Computed values

orthorhombic LuCmTe3 (space group Cmcm)
functional: DFT-HSE06
computed Eg^dir: 0.54 eV

tetragonal hafnium zirconate (space group P-4m2)
functional: GW (G₀W₀@r2SCAN)
computed Eg^dir: 6.46 eV
quasiparticle weight at the valence band maximum: 0.78
QP renormalization factor Z_CBM: 0.82
computed band gap in the presence of spin-orbit coupling: 6.38 eV
computed smallest direct gap including spin–orbit coupling (SOC): 6.46 eV

InSI (space group Pmmn)
functional: DFT-HSE06
computed Eg^dir: 2.30 eV
computed band gap in the presence of spin-orbit coupling: 2.08 eV
computed smallest direct gap including spin–orbit coupling (SOC): 2.16 eV

Ba2Zn2(PO4)2(TeO3) (space group P21/c)
functional: DFT-HSE06
computed Eg^dir: 5.69 eV
computed band gap in the presence of spin-orbit coupling: 5.59 eV
computed smallest direct gap including spin–orbit coupling (SOC): 5.65 eV

triclinic PuSbO4(OH)2 (space group P-1)
functional: DFT-HSE06
computed Eg^dir: 2.66 eV

Eu4B4O11F2 (space group C2/c)
functional: DFT-HSE06
computed Eg^dir: 2.83 eV

rhombohedral Gd6WO12 (space group R-3)
functional: DFT-HSE06
computed Eg^dir: 4.45 eV
computed band gap in the presence of spin-orbit coupling: 4.27 eV

monoclinic Ca2MoO4F (space group C2/m)
functional: DFT-HSE06
computed Eg^dir: 2.76 eV

monoclinic BiScO4 (space group P2/c)
functional: DFT-HSE06
computed Eg^dir: 2.61 eV
computed band gap in the presence of spin-orbit coupling: 2.63 eV
computed smallest direct gap including spin–orbit coupling (SOC): 2.66 eV

orthorhombic Ba2UN3 (space group Cmme)
functional: DFT-HSE06
computed Eg^dir: 0.61 eV

triclinic CaCrP2O7 (space group P-1)
functional: DFT-HSE06
computed Eg^dir: 4.51 eV

trigonal EuIr2P2 (space group P3_221)
functional: DFT-HSE06
computed Eg^dir: 0.70 eV